Q: What does PBE give for SrAuAl2Si in I4mm?
A: The D_calc is 5.90 g/cc, the energy above the lowest-energy combination of other phases is -62 meV per atom, the crystal binding energy relative to isolated atoms is 3.76 eV per atom and the DOS at the Fermi level is 0.26 per eV per atom.

Task: estimate the PBE result for LiMnFeO4 in Imma.
Answer: maximum on-site magnetic moment 3.30 Bohr magnetons, magnetic polarization J 0.34 T and energy of the lowest non-ferromagnetic order relative to the ferromagnetic state -268 meV per magnetic atom

Q: What does PBE give for Ta2Os4IrPt in I4/mmm?
A: The volume is 15.2 Å³ per atom.

Q: What does r²SCAN+rVV10 give for Ag3Tl3P2 in R-3m?
A: The magnetization M is 0.00 μ_B/atom.

Q: What does r²SCAN+D4 give for mercury selenide (HgSe) in C2/c?
A: The formation enthalpy is -0.22 eV per atom.
As measured, HgSe (α, F-43m) has a formation enthalpy of -57 kJ/mol (298.15 K, evaluated from vapour pressure, emf and solubility data).

Task: estimate the r²SCAN+rVV10 result for RbTbZn2S4 in P-3m1.
Answer: formation enthalpy -1.51 eV per atom

Q: What does r2SCAN give for Mn2VGa in Fm-3m?
A: The D_calc is 6.91 g/cc, the crystal binding energy relative to isolated atoms is 3.80 eV per atom and the DOS at the Fermi level is 0.49 per eV per atom.

Task: estimate the r2SCAN result for MoAl5B2C2 in P3m1.
Answer: incompressibility 161 GPa

Task: estimate the r2SCAN result for KAl2Ge2 in I4/mmm.
Answer: formation enthalpy -0.17 eV per atom

Q: What does r2SCAN give for C15 HfCo2 in Fd-3m?
A: The D_calc is 12.04 g/cc, the energy above the lowest-energy combination of other phases is 22 meV per atom, the crystal binding energy relative to isolated atoms is 5.55 eV per atom and the DOS at the Fermi level is 0.43 per eV per atom.

Task: estimate the r²SCAN+rVV10 result for UO2Cl2·H2O in P21/m.
Answer: D_calc 4.44 g/cc, energy above the lowest-energy combination of other phases 6 meV per atom and crystal binding energy relative to isolated atoms 4.78 eV per atom

Q: What does r2SCAN give for Ba3Fe2ReO9 in P63/mmc?
A: The formation enthalpy is -2.37 eV per atom.

Q: What does r2SCAN give for ordered CrAs0.5P1.5 in C2/m?
A: The volume is 15.8 Å³ per atom.

Task: estimate the r²SCAN+rVV10 result for BaNiO2 in Cmcm.
Answer: D_calc 6.14 g/cc, energy above the lowest-energy combination of other phases -68 meV per atom and crystal binding energy relative to isolated atoms 5.32 eV per atom

Task: estimate the r2SCAN result for LiCuTe in F-43m.
Answer: calculated band gap 1.40 eV

Q: What does r2SCAN give for V5O12 in P-1?
A: The maximum on-site magnetic moment is 0.72 Bohr magnetons, the magnetic polarization J is 0.06 T and the energy of the lowest non-ferromagnetic order relative to the ferromagnetic state is 1 meV per magnetic atom.

Task: estimate the r²SCAN+rVV10 result for Cs3(OH)3·2H2O in Pm.
Answer: calculated band gap 4.60 eV

Task: estimate the PBE result for NaIrPtP2 in P3121.
Answer: volume 18.6 Å³ per atom

Q: What does PBE0 give for RbKMg2F6 in P4/mmm?
A: The calculated E_g (direct) is 10.46 eV, the D_calc is 3.61 g/cc and the energy above the lowest-energy combination of other phases is 1 meV per atom.

Q: What does r²SCAN+rVV10 give for FeGaS3 in Cmc21?
A: The volume is 20.9 Å³ per atom.

Task: estimate the HSE06 result for Cs3Cu3P2 in R-3m.
Answer: magnetization M 0.00 μ_B/atom

Task: estimate the r2SCAN result for YMgB8 in Pmc21.
Answer: volume 9.9 Å³ per atom

Task: estimate the HSEsol result for BaCu2ThTe4 in C2/m.
Answer: volume 30.8 Å³ per atom

Q: What does r2SCAN give for epsilon-Cu3Sn in Pmmn?
A: The D_calc is 9.16 g/cc, the crystal binding energy relative to isolated atoms is 3.70 eV per atom and the DOS at the Fermi level is 0.261 per eV per atom.
In the lab, Cu3Sn (Pmmn) shows a density of 8.9 g/cm³ (orthorhombic Cu3Ti type).